At the r²SCAN level, tetragonal KSbF$_6$ (P4$_2$/mcm) shows an elastic tensor component C$_{11}$ of 31.6 GPa, an elastic tensor component C$_{12}$ of 20.2 GPa, an elastic tensor component C$_{13}$ of 16.3 GPa, an elastic tensor component C$_{33}$ of 28.6 GPa, an elastic tensor component C$_{44}$ of 0.1 GPa and an elastic tensor component C$_{66}$ of 9.4 GPa.